DFT results

Task: estimate the DFT-LDA result for Ga$_{3}$PAsSb (P3m1).
Answer: ΔH$_{f}$ -0.2 eV atom⁻¹